Computed values

diamond cubic Si (space group #227), Ti at an interstitial site, charge +1, spin 3/2, about Td symmetry, nucleus: Si with 4 Si at 2.33 to 2.42 Å and 1 Ti at 2.47 Å, 2.47 Å from the atom with the most spin, mean of 4 alike by HSE06 → integrated spin magnetization in the atom's Voronoi volume 0.051 electrons, s-orbital spin population in the atom's PAW sphere -0.003 electrons, p-orbital spin population in the atom's PAW sphere -0.011 electrons, d-orbital spin population in the atom's PAW sphere 0.015 electrons